DFT results

We ran MEAM (force field) on Ni4Co2FeMn (No. 25) (shear strain of +4.5% between the [010] and [001] directions) and found that its energy relative to the unstrained cell is 6.516 meV/atom and its shear stress is 4.128 GPa.

We ran PET-OMAD-S (machine-learned potential) on GaCuSTe (No. 24) (-2.4% isotropic strain within the (010) plane) and found that its energy relative to the unstrained cell is 6.002 meV/atom and its mean in-plane stress, positive in tension is -1.804 GPa.

When NbTiSr2O6 (No. 123) (+1.6% [001] uniaxial strain, lateral dimensions fixed) is calculated with MACE-MPA-0 (machine-learned potential), the energy relative to the unstrained cell is 3.075 meV/atom and the uniaxial stress, positive in tension is 4.593 GPa.

We ran EAM (force field) on TaW7 (P2/m) (-2.25% uniaxial strain along [001], other dimensions held) and found that its energy relative to the unstrained cell is 12.85 meV/atom and its uniaxial stress, positive in tension is -11.63 GPa.

When CaCH2O3Cl (No. 12) (+2% biaxial strain parallel to (001), zero out-of-plane strain) is calculated with PBEsol, the energy relative to the unstrained cell is 3.843 meV/atom and the mean in-plane stress, positive in tension is 2.958 GPa.

When ordered SrZr0.5Ti0.5O3 (No. 124) (+1% isotropic strain within the (001) plane) is calculated with PET-OMAD-S (machine-learned potential), the energy relative to the unstrained cell is 2.301 meV/atom and the mean in-plane stress, positive in tension is 2.868 GPa.

When tetragonal perovskite TiBaO3 (-3% [001] uniaxial strain) is calculated with SevenNet-0 (machine-learned potential), the energy relative to the unstrained cell is 2.070 meV/atom and the uniaxial stress, positive in tension is -1.695 GPa.

When tetragonal Ru2Si3 (P-4c2) (-3% uniaxial strain along [001]) is calculated with PET-MAD-S 1.6+D3(BJ) (machine-learned potential), the energy relative to the unstrained cell is 9.616 meV/atom and the uniaxial stress, positive in tension is -7.567 GPa.

When AgPt (No. 187) (+2.25% [0001] uniaxial strain) is calculated with EAM (force field), the energy relative to the unstrained cell is 4.879 meV/atom and the uniaxial stress, positive in tension is 4.347 GPa.

When PtSnS4 (No. 164) (+2% biaxial strain parallel to (0001), zero out-of-plane strain) is calculated with r2SCAN+rVV10, the energy relative to the unstrained cell is 10.87 meV/atom and the mean in-plane stress, positive in tension is 3.986 GPa.

We ran PBE on InBNP (No. 156) (-2.4% isotropic strain within the (0001) plane) and found that its energy relative to the unstrained cell is 15.70 meV/atom and its mean in-plane stress, positive in tension is -7.625 GPa.

When KSbO2S (No. 99) (shear strain of +2.25% between the [001] and [110] directions) is calculated with MACE-MPA-0 (machine-learned potential), the energy relative to the unstrained cell is 0.725 meV/atom and the shear stress is 0.525 GPa.

We ran PET-OMAD-S+D3(BJ) (machine-learned potential) on a sheet of Sn2NBr (-0.8% uniaxial strain in its plane, at right angles to a shortest lattice vector) and found that its energy relative to the unstrained cell is 0.138 meV/atom and its uniaxial stress, positive in tension is -0.319 N/m.

We ran PET-OMat-S (machine-learned potential) on ordered Mg0.5Cd0.5GeP2 (No. 82) (-1.2% isotropic strain within the (001) plane) and found that its energy relative to the unstrained cell is 1.904 meV/atom and its mean in-plane stress, positive in tension is -1.128 GPa.

When AlB2-type NbB2 (P6/mmm) (+2% uniaxial strain along [0001]) is calculated with SevenNet-l3i5 (machine-learned potential), the energy relative to the unstrained cell is 3.276 meV/atom and the uniaxial stress, positive in tension is 5.479 GPa.

We ran PET-OMat-S (machine-learned potential) on InGaPAs (R3m) (-1% biaxial strain in the (0001) plane) and found that its energy relative to the unstrained cell is 1.877 meV/atom and its mean in-plane stress, positive in tension is -1.229 GPa.

When ordered In0.5Al0.5Sb (No. 115) (+1% isotropic strain within the (001) plane) is calculated with PET-OMat-S (machine-learned potential), the energy relative to the unstrained cell is 1.246 meV/atom and the mean in-plane stress, positive in tension is 0.597 GPa.

We ran PET-OMat-S (machine-learned potential) on Hg3Cd2ZnS3Te3 (No. 8) (+1% isotropic strain within the (001) plane) and found that its energy relative to the unstrained cell is 1.424 meV/atom and its mean in-plane stress, positive in tension is 0.745 GPa.

We ran PBEsol on Al2In2BAs5 (No. 8) (-3% isotropic strain within the (001) plane) and found that its energy relative to the unstrained cell is 15.58 meV/atom and its mean in-plane stress, positive in tension is -3.771 GPa.

We ran PBE on C15 Zn2Mg (-2% isotropic strain within the (001) plane) (remark: doubtful) and found that its energy relative to the unstrained cell is 6.598 meV/atom.

We ran Stillinger-Weber (force field) on a two-dimensional crystal of WS2 (biaxially strained in plane by -1%) and found that its energy relative to the unstrained cell is 2.812 meV/atom and its mean in-plane stress, positive in tension is -1.633 N/m.

We ran LDA on Zr2CN (No. 12) (-2.4% [010] uniaxial strain) (remark: doubtful) and found that its energy relative to the unstrained cell is 9.401 meV/atom.

When ScZrRu3Ni3 (P-4m2) (+0.8% uniaxial strain along [110]) is calculated with PET-OMat-S (machine-learned potential), the energy relative to the unstrained cell is 0.491 meV/atom and the uniaxial stress, positive in tension is 1.390 GPa.

We ran r2SCAN on MgCdZn2S4 (P3m1) (+2% biaxial strain in the (0001) plane) and found that its energy relative to the unstrained cell is 6.282 meV/atom and its mean in-plane stress, positive in tension is 2.258 GPa.